The (100) face of SnNi2Sc2 (P4/mbm) (10.7 Å film) was studied in DFT (r2SCAN), where its average DOS within approximately ±0.2 eV of the Fermi level equals 0.517 states/eV per atom. BAlAsSb (P3m1) was studied in DFT-PBEsol, where its average DOS within approximately ±0.2 eV of the Fermi level equals 0.253 states/eV per atom and its average vF equals 5.342 10⁵ m/s. Within revPBE, the (010) surface of AuAg (Pmmn) (8.1 Å film) (remark: doubtful) is found to have an average DOS within approximately ±0.2 eV of the Fermi level of 0.317 states/eV per atom. Within SevenNet-0 (machine-learned potential), TiSiO4 (titanium orthosilicate) (P2/c) is found to have a bulk modulus of 205 GPa.